Compound & Space group & Case & Theory & Result \\
\hline
tetragonal GaHfSb & P4/nmm & - & DFT (r2SCAN) & ρ 9.65 g cm⁻³; decomposition energy (negative if stable) 129 meV per atom; cohesive energy per atom 4.30 eV atom⁻¹; D(EF) 0.69 per eV per atom \\
(111)-oriented silicon with a mixed monolayer (⅓ Br, ⅔ CH₃) under an applied strain of −2% & - & - & VASP (PBE) & grafting energy E_graft 0.0518 eV per site; electron affinity (EA) 4.02 eV \\
tetragonal Lu₄Mg₁₃Nd₃ & P4mm & compare: mixture & BEEF-vdW & BEEF-vdW formation energy -0.068 eV atom⁻¹; BEEF-vdW ensemble spread in E_form 0.016 eV atom⁻¹; spread in the energy relative to the mixture of competing phases 13 meV per atom; fraction of the ensemble in which it is lower in energy than the mixture of competing phases 7 % \\
hexagonal BeKSb & P6₃/mmc & H at an interstitial site & r2SCAN+rVV10, against HSE06's band edges & EC − ED 1.24 eV; acceptor level of interstitial hydrogen above the valence-band maximum 0.16 eV; depth of the defect's deepest level from the nearer band edge 0.16 eV \\